{"formula": "monoclinic Ga₆SnTe₁₀", "sg": "C2", "xc": "r2SCAN+rVV10", "formation energy from the elements [eV/atom]": -0.38}
{"formula": "tetragonal Ru₂FeGa", "sg": "P4/mmm", "xc": "r2SCAN meta-GGA", "maximum local spin magnetic moment μ_spin within a sphere [μB]": 3.17}
{"formula": "C2H2O4·2H2O", "sg": "P21/c", "xc": "r2SCAN+SOC", "r²SCAN bandgap including SOC [eV]": 4.08}
{"formula": "tetragonal BaNb₂O₆ (barium metaniobate)", "sg": "P4/m", "xc": "r2SCAN meta-GGA", "closest Nb–O contact distance [angstrom]": 1.89, "closest Ba–O contact distance [angstrom]": 2.80}
{"formula": "monoclinic Sr₂Ni₂In", "sg": "C2/c", "xc": "r2SCAN meta-GGA", "small-sphere absorption in water over the 400–700 nm range [μm²/μm³]": 23, "small-sphere absorption in water over the 700–1350 nm range [μm²/μm³]": 5.4}
{"formula": "trigonal Sc₄CNS₂", "sg": "P3̄m1", "xc": "r2SCAN meta-GGA", "principal component of the electric field gradient at the sulfur site [×10²¹ V/m²]": 2.47, "sulfur electric field gradient (EFG) asymmetry parameter": 0.00, "unsigned quadrupole coupling constant (QCC) of S [MHz]": 4.14, "frequency of the uppermost S NQR line [MHz]": 2.07}
{"formula": "triclinic BiVO(PO₄)", "sg": "P1̄", "xc": "HSE06 hybrid DFT", "magnitude of the largest V magnetic moment within atomic spheres [μB]": 2.26}
{"formula": "monoclinic TlHCl₄", "sg": "C2/c", "xc": "r2SCAN+rVV10", "closest H–Cl contact distance [angstrom]": 1.56, "closest Tl–Cl contact distance [angstrom]": 2.57}